Calculated properties

| Formula | Symmetry | Functional | Density of states within about 0.2 eV of the Fermi energy [states/eV per atom] |
|---|---|---|---|
| HfTa3C4 | C2/m, No. 12 | PBE | 0.296 |